* amorphous-phase In₂O₃, O atom (bonded to 4 In at 2.03 to 2.31 Å), undefected host, quenched structure no. 2: HSE06 on r2SCAN geometries (remark: such values missed their lab check; a learned potential made the glass) quadrupole coupling C_Q of ¹⁷O 2.09 MHz
* a-In–Ga–Zn–O with cation ratio In:Ga:Zn = 1:2:1, O atom (bonded to 2 In and 1 Ga at 1.86 to 2.07 Å), undefected host, quenched structure no. 4: r2SCAN with semicore states (remark: such values missed their lab check; a learned potential made the glass) quadrupole coupling C_Q of ¹⁷O 5.19 MHz
* In-Zn-O in the amorphous phase (In:Zn at. ratio 1:5), O atom (bonded to 1 In and 3 Zn; to 4 Zn without the defect; 3.00 Å from the defect) at interstitial H (charge -1; as a hydroxyl; nearest metals Zn at 2.4 Å, Zn at 2.5 Å, Zn at 2.5 Å, Zn at 2.6 Å and Zn at 2.7 Å): LAK on r2SCAN geometries (remark: such values missed their lab check; a learned potential made the glass; metals trap two of the electrons, and in HSE06 such forms are almost never as stable as charge +1; includes a lasting rearrangement of the glass) quadrupole coupling C_Q of ¹⁷O -1.06 MHz
* In-Ga-O in the amorphous phase (In:Ga at. ratio 3:1), O atom (bonded to 1 In and 2 Ga; 3.98 Å from the defect) at interstitial H (charge -1; as H on metal; nearest metals In at 1.8 Å, In at 1.9 Å, Ga at 2.8 Å, Ga at 3.0 Å and Ga at 3.7 Å): DFT (r2SCAN) (remark: such values missed their lab check; a learned potential made the glass; usually not the lowest form at this charge) quadrupole coupling C_Q of ¹⁷O -5.11 MHz, field-gradient asymmetry η 0.54
* amorphous InGaZnO4 of low density (5.53 g/cm³), O atom (neighbours Ga at 1.80 Å (which has 4 O), Zn at 1.95 Å (4 O), In at 2.08 Å (3 O); 1.72 Å from the defect) at an O vacancy (charge 0; the missing O was bonded to 3 In and 1 Ga; nearest metals In at 2.2 Å, Ga at 2.2 Å, In at 2.4 Å, In at 2.8 Å and In at 3.0 Å): DFT (r2SCAN) (remark: such values missed their lab check; a learned potential made the glass) quadrupole coupling C_Q of ¹⁷O 4.06 MHz, field-gradient asymmetry η 0.57
* In-Ga-O in the amorphous phase (In:Ga at. ratio 1:2), O atom (bonded to 2 In and 1 Ga; 2.62 Å from the defect) at interstitial H (charge -1; as H on metal; nearest metals In at 1.8 Å, In at 2.0 Å, Ga at 2.8 Å, In at 3.0 Å and In at 3.6 Å): DFT (r2SCAN) (remark: such values missed their lab check; a learned potential made the glass; usually not the lowest form at this charge; includes a lasting rearrangement of the glass) quadrupole coupling C_Q of ¹⁷O 4.49 MHz, field-gradient asymmetry η 0.61
* amorphous In-Ga-Zn oxide (In:Ga:Zn = 1:1:4), O atom (bonded to 1 In, 1 Ga and 1 Zn; 3.03 Å from the defect) at an O vacancy holding two H (charge 0; as two H on metals; the missing O was bonded to 2 Ga and 1 Zn; nearest metals Zn at 1.9 Å, Ga at 1.9 Å, Ga at 2.1 Å, Ga at 3.0 Å and Ga at 3.1 Å): HSE06 on r2SCAN geometries (remark: such values missed their lab check; a learned potential made the glass; includes a lasting rearrangement of the glass) quadrupole coupling C_Q of ¹⁷O 5.81 MHz
* a-In–Ga–Zn–O with cation ratio In:Ga:Zn = 5:1:3, O atom (bonded to 4 In; 3.89 Å from the defect) at an O vacancy (charge 0; the missing O was bonded to 3 In and 1 Ga; nearest metals In at 2.0 Å, In at 2.1 Å, In at 2.3 Å, Ga at 2.6 Å and In at 3.5 Å): LAK on r2SCAN geometries (remark: such values missed their lab check; a learned potential made the glass; it may ionize in a larger cell) quadrupole coupling C_Q of ¹⁷O 2.28 MHz
* amorphous In-Zn oxide (In:Zn = 1:1), O atom (bonded to 1 In and 3 Zn at 1.93 to 2.18 Å) (the higher in coupling of 2 such), defect-free, quenched sample 2: LAK on r2SCAN geometries (remark: such values missed their lab check; a learned potential made the glass; the sign means little, as η is near 1) quadrupole coupling C_Q of ¹⁷O -1.84 MHz
* a-In–Ga–Zn–O with cation ratio In:Ga:Zn = 4:1:1, O atom (bonded to 4 In at 2.11 to 2.33 Å), undefected host, quenched structure no. 3: LAK on r2SCAN geometries (remark: such values missed their lab check; a learned potential made the glass) quadrupole coupling C_Q of ¹⁷O -1.62 MHz
* Ga-Zn-O in the amorphous phase (Ga:Zn at. ratio 1:2), O atom (of a hydroxyl; neighbours Ga at 1.87 Å (which has 3 O), Zn at 2.03 Å (4 O), Zn at 2.15 Å (4 O); H at 1.020 Å; 1.02 Å from the defect) at an O vacancy holding two H (charge +2; as one H on metal and a hydroxyl; the missing O was bonded to 2 Ga and 1 Zn; nearest metals Ga at 1.8 Å, Ga at 1.9 Å, Zn at 2.3 Å, Zn at 2.7 Å and Zn at 3.6 Å): DFT (r2SCAN) (remark: such values missed their lab check; a learned potential made the glass; the sign means little, as η is near 1) quadrupole coupling C_Q of ¹⁷O 4.32 MHz, field-gradient asymmetry η 0.84
* In-Ga-O in the amorphous phase (In:Ga at. ratio 1:5), O atom (bonded to 1 In and 2 Ga at 1.82 to 2.20 Å), undefected host, quenched structure no. 2: DFT (r2SCAN) (remark: such values missed their lab check; a learned potential made the glass) quadrupole coupling C_Q of ¹⁷O 6.33 MHz, field-gradient asymmetry η 0.20
* amorphous In-Ga-Zn oxide (In:Ga:Zn = 1:4:1), O atom (bonded to 2 Ga and 2 Zn; 3.70 Å from the defect) at interstitial H (charge -1; as a hydroxyl; nearest metals Ga at 2.4 Å, Ga at 2.4 Å, Ga at 2.5 Å, In at 2.7 Å and In at 2.9 Å): HSE06 on r2SCAN geometries (remark: such values missed their lab check; a learned potential made the glass; metals trap two of the electrons, and in HSE06 such forms are almost never as stable as charge +1; includes a lasting rearrangement of the glass) quadrupole coupling C_Q of ¹⁷O -2.47 MHz
* amorphous In-Ga-Zn oxide (In:Ga:Zn = 3:1:2), O atom (bonded to 1 In, 2 Ga and 1 Zn; 2.99 Å from the defect) at interstitial H (charge -1; as a hydroxyl; nearest metals Zn at 2.3 Å, Zn at 2.5 Å, In at 2.6 Å, In at 2.6 Å and In at 2.9 Å): HSE06 on r2SCAN geometries (remark: such values missed their lab check; a learned potential made the glass; it may ionize in a larger cell; metals trap two of the electrons, and in HSE06 such forms are almost never as stable as charge +1; the sign means little, as η is near 1) quadrupole coupling C_Q of ¹⁷O -3.70 MHz
* a-In–Ga–Zn–O with cation ratio In:Ga:Zn = 2:1:1, O atom (bonded to 3 In; 3.12 Å from the defect) at interstitial H (charge -1; as H on metal; nearest metals Zn at 1.7 Å, Zn at 1.8 Å, In at 2.1 Å, In at 3.1 Å and In at 3.3 Å): DFT (r2SCAN) (remark: such values missed their lab check; a learned potential made the glass; usually not the lowest form at this charge) quadrupole coupling C_Q of ¹⁷O 3.51 MHz, field-gradient asymmetry η 0.17
* In-Ga-O in the amorphous phase (In:Ga at. ratio 2:1), O atom (bonded to 2 In and 1 Ga; 3.33 Å from the defect) (the lower in coupling of 2 such) at an O vacancy holding two H (charge +2; as one H on metal and a hydroxyl; the missing O was bonded to 3 In and 1 Ga; nearest metals In at 2.1 Å, Ga at 2.1 Å, In at 2.4 Å, In at 2.6 Å and In at 3.3 Å): LAK on r2SCAN geometries (remark: such values missed their lab check; a learned potential made the glass) quadrupole coupling C_Q of ¹⁷O 2.72 MHz
* a-In–Ga–Zn–O with cation ratio In:Ga:Zn = 5:1:6, O atom (bonded to 2 In, 1 Ga and 1 Zn at 1.94 to 2.22 Å), undefected host, quenched structure no. 2: HSE06 on r2SCAN geometries (remark: such values missed their lab check; a learned potential made the glass) quadrupole coupling C_Q of ¹⁷O -1.26 MHz
* a-In–Ga–Zn–O with cation ratio In:Ga:Zn = 1:3:2, O atom (bonded to 1 In and 2 Ga at 1.83 to 2.10 Å), undefected host, quenched structure no. 5: r2SCAN with semicore states (remark: such values missed their lab check; a learned potential made the glass) quadrupole coupling C_Q of ¹⁷O 4.65 MHz
* In-Zn-O in the amorphous phase (In:Zn at. ratio 1:3), O atom (bonded to 1 In and 3 Zn; 2.61 Å from the defect) at interstitial H (charge -1; as H on metal; nearest metals Zn at 1.6 Å, Zn at 1.7 Å, Zn at 2.6 Å, Zn at 2.6 Å and Zn at 2.8 Å): DFT (r2SCAN) (remark: such values missed their lab check; a learned potential made the glass; usually not the lowest form at this charge; includes a lasting rearrangement of the glass; the sign means little, as η is near 1) quadrupole coupling C_Q of ¹⁷O -1.85 MHz, field-gradient asymmetry η 0.99
* a-In–Ga–Zn–O with cation ratio In:Ga:Zn = 2:1:2, O atom (bonded to 1 In and 3 Zn; 2.78 Å from the defect) at interstitial H (charge -1; as H on metal; nearest metals Zn at 1.7 Å, Zn at 1.7 Å, In at 2.7 Å, In at 3.2 Å and Zn at 3.4 Å): HSE06 on r2SCAN geometries (remark: such values missed their lab check; a learned potential made the glass; usually not the lowest form at this charge; the sign means little, as η is near 1) quadrupole coupling C_Q of ¹⁷O -2.44 MHz
* amorphous Ga-Zn oxide (Ga:Zn = 1:5), O atom (bonded to 1 Ga and 3 Zn; 2.90 Å from the defect) at an O vacancy holding one H (charge +1; as H on metal; the missing O was bonded to 4 Zn; nearest metals Zn at 1.7 Å, Zn at 2.1 Å, Zn at 2.7 Å, Zn at 2.7 Å and Ga at 3.2 Å): LAK on r2SCAN geometries (remark: such values missed their lab check; a learned potential made the glass) quadrupole coupling C_Q of ¹⁷O 2.17 MHz
* a-In–Ga–Zn–O with cation ratio In:Ga:Zn = 2:1:3, O atom (bonded to 1 Ga and 3 Zn at 1.97 to 2.06 Å), undefected host, quenched structure no. 2: HSE06 on r2SCAN geometries (remark: such values missed their lab check; a learned potential made the glass) quadrupole coupling C_Q of ¹⁷O 3.64 MHz
* a-In–Ga–Zn–O with cation ratio In:Ga:Zn = 4:2:3, O atom (bonded to 1 In, 1 Ga and 2 Zn; 3.87 Å from the defect) at interstitial H (charge +1; as a hydroxyl; nearest metals Zn at 2.5 Å, Zn at 2.5 Å, In at 2.5 Å, Ga at 2.8 Å and Ga at 2.8 Å): HSE06 on r2SCAN geometries (remark: such values missed their lab check; a learned potential made the glass) quadrupole coupling C_Q of ¹⁷O 1.55 MHz
* amorphous In-Ga oxide (In:Ga = 1:1), O atom (bonded to 1 In and 2 Ga; 2.78 Å from the defect) at an O vacancy holding one H (charge +1; as H on metal; the missing O was bonded to 1 In and 3 Ga; nearest metals Ga at 1.8 Å, In at 2.0 Å, Ga at 2.5 Å, Ga at 2.7 Å and Ga at 3.0 Å): HSE06 on r2SCAN geometries (remark: such values missed their lab check; a learned potential made the glass; the sign means little, as η is near 1) quadrupole coupling C_Q of ¹⁷O 5.42 MHz
* amorphous In-Ga-Zn oxide (In:Ga:Zn = 10:1:1), O atom (bonded to 4 In; 3.24 Å from the defect) at an O vacancy holding one H (charge -1; as H on metal; the missing O was bonded to 3 In; nearest metals In at 2.1 Å, In at 2.2 Å, In at 2.3 Å, In at 2.6 Å and In at 3.6 Å): DFT (r2SCAN) (remark: such values missed their lab check; a learned potential made the glass; it may ionize in a larger cell; metals trap two of the electrons, and in HSE06 such forms are almost never as stable as charge +1) quadrupole coupling C_Q of ¹⁷O -2.73 MHz, field-gradient asymmetry η 0.11
* amorphous Ga2O3, O atom (bonded to 4 Ga; 3.14 Å from the defect) at an O vacancy holding one H (charge +1; as H on metal; the missing O was bonded to 3 Ga; nearest metals Ga at 1.9 Å, Ga at 2.2 Å, Ga at 2.3 Å, Ga at 3.3 Å and Ga at 3.7 Å): DFT (r2SCAN) (remark: such values missed their lab check; a learned potential made the glass) quadrupole coupling C_Q of ¹⁷O 2.31 MHz, field-gradient asymmetry η 0.64
* a-In–Ga–Zn–O with cation ratio In:Ga:Zn = 1:3:6, O atom (bonded to 1 In and 3 Zn; 3.98 Å from the defect) at interstitial H (charge -1; as a hydroxyl; nearest metals Zn at 2.4 Å, Ga at 2.4 Å, Zn at 2.6 Å, Ga at 2.9 Å and Zn at 3.2 Å): HSE06 on r2SCAN geometries (remark: such values missed their lab check; a learned potential made the glass; it may ionize in a larger cell; metals trap two of the electrons, and in HSE06 such forms are almost never as stable as charge +1) quadrupole coupling C_Q of ¹⁷O -2.05 MHz
* a-In–Ga–Zn–O with cation ratio In:Ga:Zn = 3:1:1, O atom (bonded to 1 In and 2 Zn at 1.88 to 2.07 Å), undefected host, quenched structure no. 2: LAK on r2SCAN geometries (remark: such values missed their lab check; a learned potential made the glass; the sign means little, as η is near 1) quadrupole coupling C_Q of ¹⁷O -4.83 MHz
* Ga-Zn-O in the amorphous phase (Ga:Zn at. ratio 2:1), O atom (bonded to 2 Ga and 1 Zn at 1.85 to 1.98 Å), undefected host, quenched structure no. 1: HSE06 on r2SCAN geometries (remark: such values missed their lab check; a learned potential made the glass) quadrupole coupling C_Q of ¹⁷O 4.31 MHz